| compound | space group | system | theory | remark | result |
|---|---|---|---|---|---|
| Al2GaAs3 | Immm | - | SCAN | - | mean density of states in a window of roughly ±0.2 eV centred on EF 0.455 states/eV per atom |
| IrSe2 (iridium(IV) selenide) | P42/mnm | - | rSCAN | - | mean density of states in a window of roughly ±0.2 eV centred on EF 1.125 states/eV per atom |
| RuV3 | Pm-3n | - | DFT (LDA) | doubtful: the average over energy may be far from the value at the Fermi level itself, and can even change the other way | mean density of states in a window of roughly ±0.2 eV centred on EF 0.815 states/eV per atom |
| Ni2PtPdGeSi | P4mm | -2.4% uniaxial strain parallel to [110] | DFT-PBEsol | - | mean density of states in a window of roughly ±0.2 eV centred on EF 0.188 states/eV per atom; strain energy per atom 6.193 meV per atom; uniaxial tensile stress (negative in compression) -6.553 GPa |
| Zn3LaAl2 | P6/mmm | - | hybrid DFT (HSE06) | - | mean density of states in a window of roughly ±0.2 eV centred on EF 0.452 states/eV per atom |
| Au2Ag | I4/mmm | - | LDA (VWN)+SOC | - | mean density of states in a window of roughly ±0.2 eV centred on EF 0.290 states/eV per atom; avg. Fermi velocity vF 11.49 10⁵ m/s |
| Co2Mn2YLaP4 | C222 | - | DFT (r2SCAN) | - | mean density of states in a window of roughly ±0.2 eV centred on EF 0.512 states/eV per atom |
| PdNi2In | P4/mmm | - | r²SCAN+rVV10 | - | mean density of states in a window of roughly ±0.2 eV centred on EF 0.709 states/eV per atom; avg. Fermi velocity vF 3.133 10⁵ m/s; spin polarization P close to the Fermi level -66.64 %; largest atomic spin magnetic moment 0.442 μB |
| In2Cu | P4/nmm | - | vdW-DF-C09 | doubtful | mean density of states in a window of roughly ±0.2 eV centred on EF 0.368 states/eV per atom |
| CaCdLaAg | P4mm | - | WC | - | mean density of states in a window of roughly ±0.2 eV centred on EF 0.807 states/eV per atom; avg. Fermi velocity vF 3.540 10⁵ m/s |
| Cu2TiGe | P4/mmm | - | DFT-PBEsol | - | mean density of states in a window of roughly ±0.2 eV centred on EF 0.625 states/eV per atom; avg. Fermi velocity vF 3.471 10⁵ m/s; Hill shear modulus 64.31 GPa; Hill-averaged Young's modulus 168.6 GPa; stiffness matrix element C11 213.8 GPa; stiffness matrix element C12 139.0 GPa |
| V3W | Cmcm | - | DFT-PBEsol | - | mean density of states in a window of roughly ±0.2 eV centred on EF 1.289 states/eV per atom |
| 1T-ZrTe2 | P-3m1 | - | MS0 | - | mean density of states in a window of roughly ±0.2 eV centred on EF 0.251 states/eV per atom; avg. Fermi velocity vF 4.212 10⁵ m/s |
| SnCdAg | I4mm | - | DFT (r2SCAN) | - | mean density of states in a window of roughly ±0.2 eV centred on EF 0.366 states/eV per atom; ħω_p (directional average) 8.616 eV; ab-plane unscreened plasma frequency 9.064 eV; free-carrier plasma energy in the c direction 7.641 eV; orientation-averaged ρλ product 8.853 10⁻¹⁶ Ω m²; product of resistivity and electron mean free path in the ab plane 8.057 10⁻¹⁶ Ω m² |
| Pb3SnC2Ge2 | Pmm2 | (001)-plane biaxial strain: -1.6% | r²SCAN+SOC | - | mean density of states in a window of roughly ±0.2 eV centred on EF 0.238 states/eV per atom; strain energy per atom 3.719 meV per atom; mean in-plane stress σ∥ (positive = tensile) -1.569 GPa |
| YZrAu2Ge2 | P3m1 | - | hybrid DFT (HSE06) | - | mean density of states in a window of roughly ±0.2 eV centred on EF 0.440 states/eV per atom |
| In2Ru | Fddd | at 3 GPa | hybrid DFT (HSE06) | - | mean density of states in a window of roughly ±0.2 eV centred on EF 0.083 states/eV per atom |
| RuMoTaTi | P4mm | - | TPSS | - | mean density of states in a window of roughly ±0.2 eV centred on EF 0.728 states/eV per atom; avg. Fermi velocity vF 4.028 10⁵ m/s |
| ordered W0.5Mo2.5Nb | I4/mmm | - | AM05 | - | mean density of states in a window of roughly ±0.2 eV centred on EF 0.479 states/eV per atom |
| AgRh2Si | P4/mmm | - | rSCAN | - | mean density of states in a window of roughly ±0.2 eV centred on EF 0.454 states/eV per atom; avg. Fermi velocity vF 5.268 10⁵ m/s |
| NbP2 | P6/mmm | - | hybrid DFT (HSE06) | - | mean density of states in a window of roughly ±0.2 eV centred on EF 0.532 states/eV per atom; avg. Fermi velocity vF 7.452 10⁵ m/s |
| Cu4Ni | I4/m | (001)-plane biaxial strain: +2.4% | DFT (r2SCAN) | - | mean density of states in a window of roughly ±0.2 eV centred on EF 0.416 states/eV per atom; strain energy per atom 5.202 meV per atom; mean in-plane stress σ∥ (positive = tensile) 2.900 GPa |
| TiNbGeSi3 | C2 | in the unit cell of HfTiGeSi3 | hybrid DFT (HSE06) | - | mean density of states in a window of roughly ±0.2 eV centred on EF 0.212 states/eV per atom |
| WPtS2Se2 | C2/m | - | DFT (r2SCAN) | - | mean density of states in a window of roughly ±0.2 eV centred on EF 0.427 states/eV per atom |
| CaAs2 | C2/m | - | rSCAN | - | mean density of states in a window of roughly ±0.2 eV centred on EF 0.245 states/eV per atom |
| Al3WTi2 | R-3m | - | optB86b-vdW | - | mean density of states in a window of roughly ±0.2 eV centred on EF 0.757 states/eV per atom |
| Rh5CoMoGe | Pmmm | - | DFT-PBEsol | - | mean density of states in a window of roughly ±0.2 eV centred on EF 0.716 states/eV per atom; Hill shear modulus 128.0 GPa; Hill-averaged Young's modulus 332.4 GPa; Poisson's ratio (Voigt–Reuss–Hill average) 0.298; longitudinal wave velocity of the polycrystalline aggregate 6.196 km s⁻¹; polycrystalline transverse sound velocity 3.325 km s⁻¹ |
| AuLiBa2As2 | P-6m2 | - | DFT-PBEsol | - | mean density of states in a window of roughly ±0.2 eV centred on EF 0.025 states/eV per atom; Hill shear modulus 31.56 GPa; Hill-averaged Young's modulus 78.02 GPa; stiffness matrix element C11 105.6 GPa; stiffness matrix element C12 33.99 GPa; stiffness matrix element C13 26.63 GPa |
| Cu2In | Cmcm | - | HISS | - | mean density of states in a window of roughly ±0.2 eV centred on EF 0.225 states/eV per atom |
| hcp metallic silver | P63/mmc | (11-20)-plane biaxial strain: -2% | HSEsol | - | mean density of states in a window of roughly ±0.2 eV centred on EF 0.234 states/eV per atom; avg. Fermi velocity vF 14.79 10⁵ m/s; strain energy per atom 6.619 meV per atom; mean in-plane stress σ∥ (positive = tensile) -3.332 GPa |
| WSTe | C2/m | - | hybrid DFT (HSE06) | - | mean density of states in a window of roughly ±0.2 eV centred on EF 0.224 states/eV per atom |
| Hf4SiC2As | P-6m2 | in the unit cell of Ti4SiC2As | DFT (r2SCAN) | - | mean density of states in a window of roughly ±0.2 eV centred on EF 0.287 states/eV per atom |